monoclinic Ag2BiBr2F3 in C2/m, (401) surface plane; DFT-r2SCAN; surface energy per unit area 0.13 J/m²